Compound; Symmetry; Functional; Cell volume per atom [A^3/atom]
RbBaIrH6; P63mc; DFT (r2SCAN); 14.4
ThPtSi; No. 186; DFT (PBEsol); 20.7
ZnNbCl7; No. 1; r2SCAN+D4; 25.9
NaLiTe2O6; No. 146; DFT (r2SCAN); 12.5